Calculated properties

r²SCAN predicts that Se substituting for Cl in CsYSnCl6 (P312) (5.56% Se) (remark: doubtful: the cells may differ in a second way, such as a distortion that only some of them made, so their differences needn't come from the stated change) has a change in volume per atom of -3.729 %.
r²SCAN gives substitutional niobium in 2H-Ag (4.17% Nb doping) (remark: doubtful: the differences between the cells may be largely numerical noise or rounding) a change in volume per atom of 0.052 %.
r²SCAN gives iron incorporated on the molybdenum sublattice (next to 8 Mo) in cubic WMo3 (Fm-3m, cubic) (1/24 substitution) (remark: doubtful: the k-mesh, or the interpolation on it, may be too coarse) a change in volume per atom of -0.546 %.
PBEsol predicts that Zn substituting for Tl in PbTl2OsO6 (R-3) (1 in 6) (remark: doubtful) has a change in volume per atom of -2.343 %.
PBEsol gives Mo substituting for Fe in FeIr3 (Pm-3m) (11.1% Mo) (remark: doubtful) a change in volume per atom of 3.333 %.
HSE06 gives chlorine incorporated on the bromine sublattice (4-fold site) in orthorhombic YbBr2 (Pbca, orthorhombic) (1/16 substitution) a change in volume per atom of -1.016 %.
r²SCAN gives zirconium incorporated on the tungsten sublattice (site 2 of 2) in monoclinic WO3 (P21/c, monoclinic) (1/8 substitution) (remark: doubtful: the cells may differ in a second way, such as a distortion that only some of them made, so their differences needn't come from the stated change) a change in volume per atom of 7.883 %.
r²SCAN gives Ca substituting for Mg in Mg2In9Bi (P4/mmm) (1 in 4) a change in volume per atom of 1.542 %.
r²SCAN predicts that fluorine incorporated on the carbon sublattice (site 1 of 8) in 24R-SiC (12.5% F doping) has a change in volume per atom of 10.45 %.
r²SCAN predicts that germanium incorporated on the iron sublattice in L12 Fe3Pt (Pm-3m, cubic) (1/24 substitution) (remark: doubtful: the cells may differ in a second way, such as a distortion that only some of them made, so their differences needn't come from the stated change) has a change in volume per atom of 0.255 %.
r²SCAN predicts that fluorine incorporated on the nitrogen sublattice in pyrite-type PdN2 (Pa-3, cubic) (1/32 substitution) (remark: doubtful: the k-mesh, or the interpolation on it, may be too coarse) has a change in volume per atom of 0.586 %.
r²SCAN predicts that chlorine incorporated on the sulfur sublattice in orthorhombic CuAlSSe (I212121, orthorhombic) (1/8 substitution) has a change in volume per atom of 1.992 %.
r²SCAN predicts that arsenic incorporated on the nitrogen sublattice (next to 1 Ge, 1 Hf and 2 Si) in monoclinic HfGe3Si2N8 (C2/m, monoclinic) (1/16 substitution) has a change in volume per atom of 9.219 %.
r²SCAN gives Hf substituting for Au in Au3Cu (Pm-3m) (16.7% Hf) (remark: doubtful) a change in volume per atom of 3.119 %.
r²SCAN gives silver incorporated on the indium sublattice in tetragonal Ca5In (P4/mmm, tetragonal) (1/4 substitution) a change in volume per atom of -0.752 %.
PBEsol gives selenium incorporated on the bromine sublattice (site 1 of 3) in triclinic CsInBr3 (P-1, triclinic) (1/18 substitution) a change in volume per atom of 0.948 %.